r2SCAN+SOC gives AuK₂Br₂Cl₂ [Cmmm, no. 65] an energy relative to the composition-weighted average of K₂AuBr₄ and K₂AuCl₄ in their P4/mmm forms of -0.136 meV atom⁻¹.